DD-r²SCANH gives a phosphorus dopant on a sulfur site (site 2 of 2) in monoclinic Na$_3$BS$_3$ in #15 (on 1 of 12 sublattice sites) a calculated widest gap near the Fermi level of 3.179 eV, a calculated gap between filled and empty levels of 3.179 eV, a net spin moment of the cell of 1 μB and a largest spin moment on one atom of 0.278 μB.
GGA-PBEsol predicts that orthorhombic ordered K$_{0.5}$Rb$_{1.5}$CdCl$_2$Br$_2$ in #38 has a formation energy of -1.6 eV/atom.
rMS-RPBEl predicts that a neutral Ag vacancy (site 2 of 2) in PdAuAg6 in P-6m2 (24-atom cell, from the pure elements) (remark: doubtful: it includes the strain energy of another functional's geometry) has a formation energy of 1.1 eV.
BEEF-vdW predicts that orthorhombic RuRhAl$_{12}$ in #38 has a density of states within about 0.4 eV of the Fermi level of 0.322 states/eV per atom.
GGA-PBEsol predicts that orthorhombic TaNb$_2$W$_2$Si$_{10}$ in #69 has a formation energy of -0.5 eV/atom.
HISS gives the (010) surface of Mg2MnGaN4 in Pmn21 (11.4 Å film) a calculated band gap of 2.1 eV.
HSEsol predicts that the (010) surface of Ca2RhGeSn in C2/m (6.6 Å film) has a density of states within about 0.2 eV of the Fermi level of 0.464 states/eV per atom.
N12 gives a lead dopant on an indium site (10-fold site) in tetragonal NiIn$_5$ in #140 (on 1 of 20 sublattice sites) (remark: doubtful) a density of states within about 0.4 eV of the Fermi level of 0.363 states/eV per atom.
GGA-PBEsol predicts that cubic Co$_4$CuSe$_8$ in #216 has a bulk modulus of 69 GPa.
SevenNet-l3i5 (machine-learned potential) gives a neutral indium vacancy defect in orthorhombic IrIn$_2$O$_6$ in #58 (36-atom supercell, referenced to the pure elements) a formation energy of 6.0 eV.
r²SCAN+D3(BJ)+SOC gives the (11-20) surface plane of trigonal YScAu$_2$Ge$_2$ in #156 (d$_{slab}$ = 8.7 Å) (remark: doubtful: the gap is so narrow that the bands may be crossed or inverted) a calculated band gap of 0.0 eV.
MACE-MPA-0 (machine-learned potential) predicts that hexagonal Zr$_3$Fe$_2$CoGa$_3$ in #174 has a shear modulus (Hill average) of 52.64 GPa, a Young's modulus (Hill average) of 139.5 GPa, a highest zone-centre vibration of the computed cell of 207.8 cm⁻¹, an energy of mixing from ZrCoGa and ZrFeGa in the P-62m structure of -6.543 meV/atom, a Poisson's ratio (Hill average) of 0.325 and a longitudinal speed of sound in a polycrystal of 5.134 km/s.